DFT results

r²SCAN run on Ta at the Σ19 (116)[1-10] symmetric tilt grain boundary in bcc Mo, substituting for Mo 1.6 Å from the boundary plane, one solute atom per 0.61 nm² (remark: this method missed its lab check) finished: segregation energy relative to a substitutional site in bulk Mo (negative = favorable segregation) = -0.01 eV